First-principles data

crystal & space group & case & theory & work function [eV] \\
\hline
CaCo2Pt2 & I4/mmm & (103) facet & r2SCAN & 4.12 \\
BNiW & C2/m & (201) facet, no spin & r2SCAN & 5.14 \\